First-principles data

| Compound | Symmetry | System | Theory | Remark | Result |
|---|---|---|---|---|---|
| a-HfO<sub>2</sub> (6.7 OH/nm²) | - | inhibitor layer of (tert-butyl)(dimethylamino)dimethylsilane (bound by SiMe2(tBu)(NMe2) + H* → SiC6H15* + C2H7N), 1.19 nm² cell | optB88-vdW//r²SCAN+rVV10 | r2SCAN+rVV10 missed its lab check on layers' densities and losses; one patch of a glass that a learned potential made; this layer may not form | reaction energy per added molecule (from 0 to 0.8 per nm²) -1.08 eV; reaction energy per added molecule (from 0.8 to 1.7 per nm²) -1.38 eV; reaction energy per added molecule (from 1.7 to 2.5 per nm²) 0.00 eV |
| B1-phase AlN with Sc occupying 37.5% of cation sites | - | stress-free, one quasi-random Al30Sc18N48 cell | DFT-PBEsol | the same calculation in r2SCAN+rVV10 missed its lab check | energy relative to the wurtzite phase 2.8 meV per formula unit |
| an extra Na atom in hydrogenated amorphous silicon carbide (SiC:H) with 42% H | - | charge +1, Fermi level at mid-gap, mean over cells' lowest sites | PBEsol on r²SCAN geometries | not checked against measurements; the glass is a bond-switching model | solution energy (against bulk Na) 0.08 eV; solution energy (against a free Na atom) -1.07 eV |
| isolated neutral Tc–La diatomic system | - | lowest electronic state found, head-on collision, by centre-of-mass energy | scalar-relativistic CCSD(T) | not checked against measurements | distance of closest approach (at 3000 eV) 0.517 Å |
| gaseous Nb(NtBu)(OH) | - | name: (tert-butylimido)(hydroxo)niobium | ωB97M-V without VV10//ωB97X-D3(BJ) | a ground state's spin is unsure | dipole moment 0.52 D |
| Er-doped rutile TiO<sub>2</sub> with 2 Er replacing Ti and 1 O vacancy per 8 formula units | - | lowest arrangement found, stress-free, space group Imm2, the ideal rutile cell's axes a ≤ b, single domain at 0 K and fixed strain | DFT (LDA) | the same calculation in r2SCAN+rVV10 missed its lab check; undoped rutile TiO2 comes out much too soft | permittivity between fields of ±1 MV/cm (along c) 38.1; polarization induced by 1 MV/cm (along c) 3.28 μC/cm²; energy density stored at 1 MV/cm (along c) 1.64 J/cm³ |
| beta-silicon nitride | - | H<sub>i</sub>–Ge<sub>Si</sub>, in its lowest form at each charge | DFT-HSE06 | not checked against measurements | relaxation volume (charge +1, Fermi level at the valence band top) 6.0 Å³; relaxation volume (charge +1, Fermi level at the conduction band bottom) 8.2 Å³; slope of the formation energy with tensile biaxial strain in the (001) plane (charge +1, Fermi level at the valence band top) -167 meV/%; slope of the formation energy with tensile strain under uniaxial stress along [100] (charge +1, Fermi level at the valence band top, minimum over orientations) -57 meV/%; slope of the formation energy with tensile strain under uniaxial stress along [100] (charge +1, Fermi level at the valence band top, maximum over orientations) -38 meV/% |
| InGaZnO<sub>4</sub> (IGZO) | P2/m | Li<sub>Zn</sub>–F<sub>O</sub>, Ga and Zn ordered in rows, charge +1, spin 1/2, on the O site with 3 In and 1 Zn at a mean 2.12 Å, about Cs symmetry, nucleus: F with 1 Li at 2.08 Å and 3 In at 2.28 to 2.32 Å, part of the defect, 2.83 Å from the atom with the most spin | r²SCAN on HSE06 geometries | in a test radical the isotropic part was over 25% off the all-electron value | isotropic ¹⁹F hyperfine coupling a -5.83 MHz; axial ¹⁹F hyperfine coupling b (A∥ = a + 2b) 8.99 MHz |
| adsorbed F atom on Mo(111) | - | - | r²SCAN+rVV10//rev-vdW-DF2 | the same calculation in rev-vdW-DF2 missed its lab check | adsorption energy (negative if bound) -5.23 eV; formation energy (against HF(g) and H2(g)) -1.55 eV |
| Cl substituting for Al at the Σ5 (210)[001] symmetric tilt grain boundary in CsCl-type NiAl | - | 2.73 solute atoms per nm² | r²SCAN + Landauer transport | this method missed its lab check on pure metals' clean boundaries; may not be converged | specific resistance added to the clean boundary's 0.133 fΩ m²; specific resistance 0.950 fΩ m²; mean electron reflection probability 49.2 %; Landauer conductance per area 0.5173 ×10¹⁵ S/m² |
| hexagonal gallium(III) nitride | - | V<sub>N</sub>–Si<sub>Ga</sub>, net spin 0 μB at charge +2 and 1 μB at charge +1 | HISS | the pair isn't bound at some charges; such barriers missed their lab check, and real ones can be far lower | classical capture barrier from the configuration-coordinate curves (electron capture at charge +2) 0.13 eV; Marcus capture barrier (electron capture at charge +2) 0.12 eV; classical capture barrier from the configuration-coordinate curves (hole capture at charge +1) 1.65 eV; Marcus capture barrier (hole capture at charge +1) 1.39 eV |
| a-SiO<sub>2</sub> (4.1 OH/nm²) | - | reaction OctPO3H2 → C8H18O3P* + H* (by O-H scission, opening one of the surface's Si-O bonds; OctPO3H2 = octylphosphonic acid), 2.90 nm² cell, gas at 10 Pa | transition-state theory on optB88-vdW//r²SCAN+rVV10 | r2SCAN+rVV10 missed its lab check on sticking probabilities; a lower path may exist; one patch of a glass that a learned potential made; the product can fall back, so it assumes a further step that takes 1 s; the slab has a lower form | log10 of the net rate per site in s⁻¹, ignoring competing reactions (150 °C) -0.5; log10 of the net rate per site in s⁻¹, ignoring competing reactions (250 °C) -0.5; log10 of the net rate per site in s⁻¹, ignoring competing reactions (350 °C) -1.9; log10 of the net rate per site in s⁻¹, ignoring competing reactions (450 °C) -4.0 |
| amorphous In-Ga-Zn oxide (In:Ga:Zn = 1:1:4) | - | O atom (bonded to 2 Ga and 1 Zn; 2.84 Å from the defect) at interstitial H (charge -1; as a hydroxyl; nearest metals Zn at 2.5 Å, In at 2.5 Å, Zn at 2.6 Å, Zn at 2.6 Å and In at 2.7 Å) | HSE06 on r²SCAN geometries | such values missed their lab check; a learned potential made the glass; it may ionize in a larger cell; metals trap two of the electrons, and in HSE06 such forms are almost never as stable as charge +1; includes a lasting rearrangement of the glass | quadrupole coupling C_Q of ¹⁷O 5.67 MHz |
| C<sub>2</sub>H<sub>4</sub> on the bare platinum (111) surface | - | coverage 0.94 per nm², intact | r²SCAN+rVV10 | - | net Bader charge on the adsorbate 0.05 e; work function change on adsorption -0.54 eV |
| Sc-doped rutile TiO<sub>2</sub> with 2 Sc replacing Ti and 1 O vacancy per 8 formula units | - | lowest arrangement found, (001) film at -2% biaxial strain, space group Imm2, the ideal rutile cell's axes a ≤ b | DFT (LDA) | not checked against measurements | lattice constant a 4.506 Å; lattice constant b 4.506 Å; lattice constant c 3.069 Å; volume per formula unit 31.11 Å³; largest deviation of a cell angle from 90° 3.3 degrees |
| CrB-type HfAl | - | axes a < c < b | PBEsol + Boltzmann transport with electron-phonon scattering | the same calculation in r2SCAN missed its lab check on Hall coefficients for a constant mean free path; so anisotropic that a polycrystal's value can lie far from the mean | ordinary weak-field Hall coefficient at 295 K (negative if electron-like) (field along a) 10.8 ×10⁻¹⁰ m³/C; ordinary weak-field Hall coefficient at 295 K (negative if electron-like) (field along b) 0.686 ×10⁻¹⁰ m³/C; ordinary weak-field Hall coefficient at 295 K (negative if electron-like) (field along c) 1.49 ×10⁻¹⁰ m³/C; ordinary weak-field Hall coefficient at 295 K (negative if electron-like) (averaged over directions) 4.31 ×10⁻¹⁰ m³/C; phonon-limited Hall mobility at 295 K (from the means over directions) 15 cm²/(V s) |
| amorphous Ga2O3 | - | Ga atom (bonded to 4 O at 1.82 to 1.91 Å) (the higher in coupling of 2 such), defect-free, quenched sample 2 | DFT-r2SCAN | such values missed their lab check; a learned potential made the glass | quadrupole coupling C_Q of ⁷¹Ga 22.0 MHz; field-gradient asymmetry η 0.71 |
| Ru (0001), bare | - | bis(cyclopentadienyl)ruthenium adsorbed on a full inhibitor layer of 3-hexyne (bound by hexyne → C6H9* + ½ H2; 3.2 per nm²), 1.57 nm² cell | r²SCAN+rVV10 | - | shortest distance from the molecule's H to an inhibitor's H 2.18 Å; height of the precursor's Ru above the undisturbed layer's top heavy atom 2.6 Å; net Bader charge of the adsorbed molecule 0.01 e |
| non-crystalline In–Ga–Zn oxide with [In]:[Ga]:[Zn] = 3:1:1 | - | In atom (bonded to 6 O at 2.06 to 2.60 Å), defect-free, quenched sample 3 | HSE06 on r²SCAN geometries | such values missed their lab check, which had only other elements; a learned potential made the glass | quadrupole coupling C_Q of ¹¹⁵In 234 MHz |
| Ga-substituted SiGe (F-43m, Si-site dopant fraction 6.25%, dopant concentration 1.5×10²¹ cm⁻³) | - | ordered alloy, periodic array of neutral dopants, at the undoped r2SCAN lattice, no spin-orbit coupling | TASK on r²SCAN geometries | not checked against measurements | number of free holes per dopant 1 |
| fluorinated w-ZnO(10-10) (11.9 F/nm²) | - | reaction Zn(hfac)* + F* + Hhfac(g) → Zn(hfac)2* + HF(g) at a top Zn atom (originally bonded to 4 F and 1 O), 1.34 nm² cell | RPBE//r²SCAN+rVV10 | not checked against measurements; the surface is metastable, as it has a lower form | reaction energy of the ligand's uptake 1.06 eV |
| sapphire (aluminium oxide) | - | W<sub>Al</sub>, neutral, 3 unpaired electrons, 1e20 defects/cm³, averaged over directions | r²SCAN + T-matrix and Boltzmann transport | this method missed its lab check; leaves out scattering by the defect's spin or reorientation; may not be converged in the phonon mesh | lattice thermal conductivity at 200 K 38.8 W/(m K); lattice thermal conductivity at 400 K 19.7 W/(m K); lattice thermal conductivity at 600 K 13.8 W/(m K) |
| zinc-blende aluminium phosphide | F-43m | Cr<sub>i</sub> | r²SCAN with HSE06 band edges | a lower state may be missing; a charge may not be stable; a further charge may be stable | highest stable charge 2 e |
| unsupported (011) nanosheet comprising 8 cationic layers of orthorhombic Pca21-Hf<sub>0.5</sub>Zr<sub>0.5</sub>O<sub>2</sub> | - | polar axis c, Hf and Zr in alternate planes, with 3 H2O taken up on each face per 37 Å² cell | r²SCAN+rVV10 | not checked against measurements | effective coordination number in cation layer 1 (counted from the polarization's positive face) 6.5; effective coordination number in cation layer 2 (counted from the polarization's positive face) 6.8; effective coordination number in cation layer 3 (counted from the polarization's positive face) 6.5; effective coordination number in cation layer 4 (counted from the polarization's positive face) 6.5; effective coordination number in cation layer 5 (counted from the polarization's positive face) 6.4; effective coordination number in cation layer 6 (counted from the polarization's positive face) 6.6 |
| dissociative ionization of gas-phase AlClI by electron impact to give AlCl⁺ + I + 2e⁻ | - | - | r²SCAN-D4//ωB97X-D3(BJ) | not checked against measurements | thermochemical threshold energy at 0 K 10.89 eV |
| gaseous BMe2(NSi2H6)⁻ | - | doublet, anion of: (disilylamino)dimethylborane | ωB97X-D3(BJ) | the ion is at best metastable | zero-point energy 3.591 eV |
| anatase TiO<sub>2</sub>(001) surface hydroxylated with 4.7 singly coordinated (terminal) OH per nm² | - | reaction O-H* + O-Ti(NMe2)3* → (O)2Ti(NMe2)2* + HNMe2 (later ligand exchange; following O-H* + Ti(NMe2)4 → O-Ti(NMe2)3* + HNMe2; the grafted Ti is bonded to one O of the surface), 1.28 nm² cell | HSE06-D3(BJ)//r²SCAN+rVV10 | not checked against measurements | reaction energy (to the separated products, at the best site found) 0.09 eV |
| amorphous oxide of In and Ga in the atomic ratio 1:1 | - | O atom (bonded to 1 In and 2 Ga at 1.84 to 2.18 Å), defect-free, quenched sample 1 | LAK on r²SCAN geometries | such values missed their lab check; a learned potential made the glass | quadrupole coupling C_Q of ¹⁷O 5.13 MHz |
| CH<sub>3</sub>CH(CH<sub>3</sub>)NCHCHNC(CH<sub>2</sub>)CH<sub>3</sub> on Ni-terminated delta-Ni<sub>2</sub>Si(100) (axes b < a < c) | - | - | detailed balance with unit sticking on r²SCAN+rVV10//rev-vdW-DF2 | the same calculation in rev-vdW-DF2 missed its lab check on binding energies | log10 of the desorption rate constant in s⁻¹ (200 °C) -16.2; log10 of the desorption rate constant in s⁻¹ (300 °C) -9.6; log10 of the desorption rate constant in s⁻¹ (400 °C) -5.1 |
| gas-phase reaction Hdmap → CH3N(CH3)CH2CHCH2 + H2O | - | Hdmap: 1-dimethylamino-2-propanol | transition-state theory on CCSD(T)//PBE0-D3(BJ) with Lindemann falloff | the same calculation in ωB97M-V missed its lab check on main-group rates | log10 of the rate constant in s⁻¹ (300 °C, in 100 Pa of N2) -12.2 |
| amorphous SiO<sub>2</sub> sandwiched between TiN(001) electrodes with 1.7 additional O atoms/nm² | - | N atom (bonded to 6 Ti at 2.09 to 2.13 Å; 4.2 Å into the electrode from the electrode's outer plane) in a stack | LAK ΔSCF on r²SCAN geometries | atoms' shifts narrowly missed their lab check; one small model of the interface | core-level N 1s binding energy (from the Fermi level, calibrated to one measured line) 397.17 eV; core-level N 1s binding-energy shift (relative to the mean line inside the electrode) 0.00 eV |
| otherwise clean Si(001)-2×1, with its top layer of Ge | - | reaction SiHCl2* → SiCl2* + H* (decomposition of an adsorbed fragment; the group's H moves to a surface Ge atom that is two bonds from its site, and its Si atom bonds to a surface Ge atom that is three or more bonds from its site) at the two atoms of one dimer (Ge-SiHCl2 and Ge-H), 2.36 nm² cell | r²SCAN+rVV10 | a bare dimer is flat rather than buckled in some state | length of the new H-Ge bond in the product 1.53 Å; length of the new Si-Ge bond in the product 2.60 Å |